DFT results

- orthorhombic Al1 Ca1 Co2 Y1 [Imm2, orthorhombic]: MACE-MPA-0 (machine-learned potential) ΔH_f -0.23 eV atom⁻¹
- orthorhombic Al1 In1 P1 Sb1 [Pmmm, orthorhombic], cell parameters taken from InGaPSb: WC (remark: doubtful) average electron speed at the Fermi level 8.580 10⁵ m/s